| Compound | Case | Theory | Remark | Result |
|---|---|---|---|---|
| non-crystalline In-Zn oxide of metal composition In:Zn = 1:2 | O atom (bonded to 1 In and 3 Zn; 3.43 Å from the defect) at an O vacancy with one H 2.4 Å away (charge -1; as H on metal; the missing O was bonded to 2 In and 2 Zn; the metals nearest to the vacant site are In at 1.8 Å, Zn at 2.2 Å, In at 2.4 Å, Zn at 2.4 Å and Zn at 3.5 Å) | LAK on r²SCAN geometries | such values missed their lab check; a learned potential made the glass; it may ionize in a larger cell; metals trap two of the electrons, and in HSE06 such forms are almost never as stable as charge +1 | ¹⁷O quadrupole coupling constant (C_Q) 1.76 MHz |
| non-crystalline In-Ga oxide of metal composition In:Ga = 1:2 | O atom (bonded to 1 In and 2 Ga; 3.96 Å from the defect) at an O vacancy (charge +2; the missing O was bonded to 3 Ga; nearest metals Ga at 2.2 Å, Ga at 2.6 Å, Ga at 2.6 Å, Ga at 3.1 Å and Ga at 3.2 Å) | LAK on r²SCAN geometries | such values missed their lab check; a learned potential made the glass; includes a lasting rearrangement of the glass | ¹⁷O quadrupole coupling constant (C_Q) 4.66 MHz |
| reaction of adsorbed Ir(hfac) with adsorbed H giving adsorbed Ir and adsorbed Hhfac on Ir(100) | Hhfac: hexafluoroacetylacetone (enol), hfac: hexafluoroacetylacetonate | rev-vdW-DF2 | this method missed its lab check; only an estimate, as no saddle converged | barrier height from the separately adsorbed reactants 1.21 eV |
| gaseous HfEtCl3 | name: trichloro(ethyl)hafnium | G0W0@ωB97X-D3(BJ)//ωB97X-D3(BJ) | not checked against measurements | binding energy of occupied level 1, counted from the highest, with levels of like energy grouped 10.1 eV; binding energy of occupied level 2, counted from the highest, with levels of like energy grouped 11.9 eV; binding energy of occupied level 3, counted from the highest, with levels of like energy grouped 12.2 eV; binding energy of occupied level 4, counted from the highest, with levels of like energy grouped 12.6 eV; binding energy of occupied level 5, counted from the highest, with levels of like energy grouped 13.0 eV; binding energy of occupied level 6, counted from the highest, with levels of like energy grouped 13.3 eV |